Simulation summary

Task: estimate the PBEsol result for Hg4MgSe4Te (space group Imm2).
Answer: energy of formation -0.35 eV/atom

Q: What does BLYP give for Ca₂AuAl₇ (space group P4mm)?
A: The energy of formation is -0.51 eV/atom.

Task: estimate the r²SCAN+SOC result for SrCa₂Ga₃ (space group P4/mmm).
Answer: energy of formation -0.44 eV/atom

Task: estimate the PET-MAD-S 1.6 (machine-learned potential) result for ZnMg3SeS3 (space group Pmm2).
Answer: energy of formation -1.46 eV/atom

Q: What does r2SCAN give for Hg₂MnZnS₂Se₂ (space group P1)?
A: The energy of formation is -0.59 eV/atom.

Q: What does r2SCAN give for Ni₂In₂Ge (space group P3̄m1)?
A: The energy of formation is -0.16 eV/atom.

Task: estimate the vdW-DF3-opt2 result for ordered Cs₀.₂₅Rb₀.₇₅I₂ (space group Cm).
Answer: energy of formation -1.34 eV/atom

Task: estimate the PBEsol result for NbRhPtZn (space group I-4m2).
Answer: energy of formation -0.58 eV/atom

Task: estimate the PET-OMAD-S (machine-learned potential) result for TiSnTe₄ (space group I4̄).
Answer: energy of formation -0.18 eV/atom

Task: estimate the r²SCAN+D3(BJ) result for ordered NaCaAs₀.₅P₀.₅ (space group P4̄m2).
Answer: energy of formation -1.04 eV/atom

Task: estimate the vdW-DF-C09 result for KSr₂SbO (space group P4/mmm).
Answer: energy of formation -1.79 eV/atom

Task: estimate the PET-OMAD-S (machine-learned potential) result for Cs₃InCl₆ (space group R3̄).
Answer: energy of formation -1.73 eV/atom

Task: estimate the r²SCAN+D3(BJ) result for Mg2GeO4 (space group Cmc21) (remark: doubtful: it includes the strain energy of another functional's geometry).
Answer: energy of formation -2.52 eV/atom

Task: estimate the AM05 result for Ba₄BiTe₂Br (space group I4/mmm).
Answer: energy of formation -1.62 eV/atom

Q: What does r2SCAN give for Mn₂VO₄ (space group C2/m) (remark: not the ground state)?
A: The energy of formation is -2.17 eV/atom.

Task: estimate the PET-OMat-S (machine-learned potential) result for BaY (space group P3̄m1).
Answer: energy of formation 0.18 eV/atom

Q: What does PBEsol give for ordered Cs₀.₅Rb₁.₅Te (space group P4̄m2)?
A: The energy of formation is -0.99 eV/atom.

Q: What does vdW-DF-cx give for NbCuNi6 (space group Cmmm)?
A: The energy of formation is -0.09 eV/atom.

Task: estimate the HSE06 result for Y4CS3 (space group I4/mmm).
Answer: energy of formation -1.84 eV/atom

Q: What does MS2 give for RbYSeTe (space group R3m)?
A: The energy of formation is -1.68 eV/atom.

Task: estimate the r2SCAN result for Ba₂CaBi₂ (space group P3̄m1).
Answer: energy of formation -1.04 eV/atom

Q: What does RPA@r²SCAN give for MgSiF₆ (space group R3̄)?
A: The energy of formation is -3.55 eV/atom.

Task: estimate the optB88-vdW result for Si₂Ge₃C (space group Imm2) (remark: doubtful: it includes the strain energy of another functional's geometry).
Answer: energy of formation 0.31 eV/atom

Q: What does r2SCAN give for WVSiGe₃ (space group Cm)?
A: The energy of formation is -0.06 eV/atom.